Simulation summary

initially bare TiN(100), then modified (added H: 16.8 per nm²), recoil ejection of NH3 from the surface, kick along the outward normal to the group NH3 as a whole, which has 1 N-Ti bond to the surface and whose N lies 0.49 Å below the highest atom, 0.71 nm² cell at 0 K by DFT (r2SCAN) (remark: not checked against measurements) → unrelaxed removal energy of neutral NH3 (all atoms fixed) 1.53 eV
initially bare monoclinic HfO2(-111), then modified (O replaced by 2 Br: 5.3 per nm²), recoil ejection of HfBr2 from the surface, kick along the outward normal to the group HfBr2 as a whole, which has 3 Hf-Br and 1 Hf-O bonds to the surface and whose Hf lies 2.07 Å below the highest atom, 1.31 nm² cell at 0 K by DFT (r2SCAN) (remark: not checked against measurements) → unrelaxed removal energy of neutral HfBr2 (all atoms fixed) 11.18 eV
initially bare Si(100), with buckled dimers (p(2×2)), then modified (added H: 5.1 per nm²), recoil ejection of H from the surface, kick along the outward normal to the H atom, which has 1 H-Si bond to the surface and is outermost, 1.18 nm² cell at 0 K by HSE06 on r2SCAN geometries (remark: the same calculation in r2SCAN missed its lab check on differences between elements' cohesive energies) → neutral H removal energy at frozen geometry 3.49 eV